First-principles data

formula & space group & case & method & remark & isotropic component of the ⁹¹Zr hyperfine tensor [MHz] \\
\hline
monoclinic ZrO2 & P21/c & Zr vacancy, charge -1, spin 1/2, about C1 symmetry, nucleus: Zr with 7 O at 1.92 to 2.75 Å, 2.75 Å from the atom with the most spin & hybrid DFT (HSE06) & the state is in doubt; the isotropic part is numerically unsure by about 3 MHz; the isotropic part lacks core polarization & 2.30 \\
ordered Hf0.5Zr0.5O2 & Pc & oxygen–hafnium divacancy, polar orthorhombic phase, Hf and Zr in alternate (001) planes, charge -1, spin 1/2, on the O site with 2 Hf and 1 Zr at a mean 2.11 Å, about C1 symmetry, nucleus: Zr with 7 O at 2.10 to 2.25 Å, 2.1 Å from the atom with the most spin & DD-PBE0 on HSE06 geometries & this charge is never the stable one; the isotropic part is numerically unsure by about 3 MHz; the isotropic part lacks core polarization & 9.78 \\